{"formula": "monoclinic HfO2", "case": "S atom occupying an O lattice site adjacent to a Sn atom occupying a Hf lattice site (SO–SnHf), in its lowest form at each charge", "xc": "DD-r2SCAN", "remark": "not checked against measurements", "relaxation volume ΔV_rel of the 0 charge state [Å³]": 7.4, "slope of the defect formation energy versus biaxial strain in the (001) plane (tensile positive) for charge state 0 [meV/%]": -220, "strain coefficient of the formation energy for uniaxial stress along [100], tension positive, charge state q = 0 [meV/%]": -36}